Computed values

## Ca3BiF4 (P4/mmm)
r2SCAN+rVV10 results
computed bandgap energy: 0.00 eV